Calculated properties

With HSE06, we obtain for Mg on Si's site next to a vacancy of Si in 4H-SiC (P63mc) (on the quasi-cubic site of Si and the quasi-cubic site of Si, net spin 0 μB at charge 0 and 1 μB at charge -1, in a metastable form at charge 0) (remark: the same atoms are lower as another defect; may be a broken-symmetry spin state; such energies were too low in their lab check) a vertical emission energy for radiative electron capture at charge state 0 of 2.09 eV, a vertical absorption energy for exciting an electron from the defect at charge -1 to the conduction band of 2.79 eV, a vertical PL energy, valence band hole captured by the defect at q = -1 of 0.35 eV and a vertical optical ionization energy, hole to the valence band, initial charge state 0 of 1.05 eV. With r2SCAN+rVV10, we obtain for a Si atom (in a molecule with no bond to the surface; bonded to 2 C and 2 Cl) of intact adsorbed SiMe2Cl2 on SiO₂ (amorphous, 4.1 surface OH per nm²) (adsorption density 0.69 nm⁻²) (remark: one small patch, and a learned potential made the glass; the surface is metastable, as it has a lower form) a bond length d(Si-C) of 1.84 angstrom, a minimum Si–Cl bond length of 2.07 angstrom, a distance from Si to its farthest bonded Cl neighbor of 2.09 angstrom and a vertical position with respect to the top non-H surface atom prior to adsorption of 0.1 angstrom. Calculations on the gas-phase dissociative ionization e⁻ + Fe(dmbd)(CO)3 → Fe(CO)3⁺ + dmbd + 2 e⁻ (dmbd: 2,3-dimethylbutadiene) with ωB97M-V//ωB97X-D3(BJ) (remark: not checked against measurements; far from the other functionals) yield an Eth (thermochemical, 0 K) of 9.06 eV. With PBEsol on r2SCAN+rVV10 geometries, we obtain for a free-standing (10-10) film of 4 cation layers cut from hexagonal (P-3m1) La2O3 (indexed on a 3.9 × 3.9 × 6.1 Å cell, 2×1 cell, with 5 H2O taken up on each face per 48 Å² cell) (remark: not checked against measurements; sensitive to the arrangement of H) an absolute vacuum-level difference between the two surfaces of 0.00 eV. Calculations on the Hf_In–Zn_In pair in cubic indium oxide (charge +1, spin 1/2, on the In site with 6 O at a mean 2.19 Å and the In site with 6 O at a mean 2.19 Å, about C1 symmetry, nucleus: Hf with 6 O at 2.04 to 2.20 Å, part of the defect, 5.07 Å from the atom with the most spin) with r2SCAN on HSE06 geometries (remark: a lower, rearranged state exists) yield a Voronoi spin population of the atom of -0.001 electrons. Calculations on a surface Hf atom (bonded to 6 O, and to Cl of the adsorbate; 1.4 Å below the adsorbate-free surface's top heavy atom) beside intact adsorbed NbCl5 on HfO₂ (amorphous, 6.7 surface OH per nm²) (adsorption density 0.84 nm⁻²) with r2SCAN ΔSCF on r2SCAN+rVV10 geometries (remark: its lab check passed, but had no case like this; one small patch, and a learned potential made the glass; its calibration, in a metal, may not carry over; a bond of the surface opens; less sure for a transition metal in a compound) yield a BE(Hf 4f7/2) relative to E_vac of the surface prior to adsorption (single-line experimental calibration) of 21.28 eV. Calculations on a Zn atom (bonded to 4 O; 3.73 Å from the defect) at interstitial H (charge -1; as H on metal; nearest metals Ga at 1.6 Å, Ga at 2.7 Å, Zn at 2.8 Å, Zn at 3.0 Å and Ga at 3.0 Å) in amorphous Ga-Zn oxide (Ga:Zn = 2:1) with LAK on r2SCAN geometries (remark: such values missed their lab check; a learned potential made the glass; usually not the lowest form at this charge; includes a lasting rearrangement of the glass) yield a ⁶⁷Zn NQCC (C_Q) of 23.6 MHz. With B3LYP-D4/C-PCM, we obtain for the first transition state of Mo-O bond breaking in the wet etching of MoO₃ by aqueous HF₂⁻ (cluster model MoO₂(OH)-OMoO₂OH) (no further explicit waters, etchant at 1 mol/L, a path on which the metal first binds the new group; at this point: Mo-F forms) a Mo–O distance to the leaving group of 1.883 angstrom, a magnitude of the imaginary frequency ν‡ of 60 cm^-1, an incipient Mo–F bond length of 2.771 angstrom and a ∠(incoming group···central atom–leaving group) of 81 deg. Calculations on the 10 O atoms (those within 4 Å of the defect) at interstitial H (charge -1; as H on metal; nearest metals Ga at 1.7 Å, Zn at 1.7 Å, Ga at 2.5 Å, In at 3.5 Å and In at 3.6 Å) in a-InGaZnO (In:Ga:Zn = 2:3:1) with r2SCAN (remark: not checked against measurements; a learned potential made the glass; usually not the lowest form at this charge; includes a lasting rearrangement of the glass; without the cell's charged background, about 0.2 eV higher per unit of positive charge) yield an initial-state contribution to the mean oxygen 1s binding-energy shift from the same atoms in the absence of the defect of -0.09 eV. Calculations on the point defect W_Al in sapphire (alumina) (μ_tot(q = +3) = 0 μB, μ_tot(q = +2) = 1 μB) with r2SCAN (remark: a lower state was found; such values missed their lab check) yield an E(q = +3, Req of q = +2) − E(q = +3, Req of q = +3) of 1.15 eV, an electron–phonon coupling strength (Huang–Rhys factor) in charge state +3, from the geometry of charge state +2 of 15, an effective phonon energy ħΩ in charge state +3, along the +3/+2 configuration coordinate of 69 meV, an E(q = +2, Req of q = +3) − E(q = +2, Req of q = +2) of 1.16 eV, an electron–phonon coupling strength (Huang–Rhys factor) in charge state +2, from the geometry of charge state +3 of 15 and an effective phonon energy ħΩ in charge state +2, along the +3/+2 configuration coordinate of 68 meV. Calculations on gaseous Si2HCl5 (name: pentachlorodisilane) with binary-encounter-Bethe (BEB) theory on G0W0 levels//ωB97X-D3(BJ) (remark: this method missed its lab check) yield a maximum total electron-impact ionization cross section of 22.6 Å². Calculations on the As_Ga–Hᵢ pair in gallium arsenide (GaAs) (spin magnetic moments of 0 and 1 μB in charge states +1 and 0, respectively, metastable in charge state +1) with DD-r2SCAN (remark: one charge is never the lowest (negative U); such values missed their lab check) yield an E(q = +1, Req of q = 0) − E(q = +1, Req of q = +1) of 0.12 eV, an electron–phonon coupling strength (Huang–Rhys factor) in charge state +1, from the geometry of charge state 0 of 5.6, an effective phonon energy ħΩ in charge state +1, along the +1/0 configuration coordinate of 20 meV, an E(q = 0, Req of q = +1) − E(q = 0, Req of q = 0) of 0.13 eV, an electron–phonon coupling strength (Huang–Rhys factor) in charge state 0, from the geometry of charge state +1 of 5.9 and an effective phonon energy ħΩ in charge state 0, along the +1/0 configuration coordinate of 20 meV. With r2SCAN, we obtain for interstitial N in V2AlC (P63/mmc) (most stable site, N next to 3 Al and 2 V) (remark: rough, from a coarse k-mesh) a defect relaxation volume of 4.0 Å3. Calculations on the reaction SiH3CH3* → SiH2CH3* + H* on Si-terminated CoSi2(111) precovered with 3.4 (EtCp) per nm² (1.49 nm² cell) with RPBE//rev-vdW-DF2 (remark: the layer has a lower arrangement that the search missed; the barrier may be too high, as the path starts above the reactants' lowest state; the clean surface's cell may differ in width; it binds differently on the clean surface) yield a transition-state destabilisation relative to the clean surface, both energies referenced to the gas (positive = less stable) of 1.56 eV. Calculations on a self-supporting film (orientation (112), thickness 0.68 nm) of niobium arsenide (NbAs) (I4₁md) (6 atomic layers thick, inequivalent surfaces, Nb-terminated top covered by an ordered nitrogen overlayer at 3.2 atoms nm⁻²) with PBEsol + non-self-consistent spin-orbit coupling on rescaled r2SCAN geometries (remark: functionals differ widely on its moments) yield a Fermi-level DOS normalized per conductor atom of 0.778 states/(eV atom). With TASK on r2SCAN geometries, we obtain for bulk AlSb (F-43m) in which 3.12% of the aluminum sites are occupied by carbon (impurity density 5.4×10²⁰ cm⁻³) (non-SOC calculation, ordered array of charge-neutral dopants, undoped r2SCAN+rVV10 cell parameters) (remark: not checked against measurements) a ΔEV on doping (host-core aligned) of 0.019 eV, a Bloch spectral weight of the VB edge of 97 %, a proportion of the VBM wavefunction residing on C of 0.6 %, an Ev(minority spin) − Ev(majority spin) of 0.016 eV, a doping-induced conduction band edge shift (aligned at the host cores) of -0.057 eV and an unfolded weight at the conduction band edge Ec of 59 %.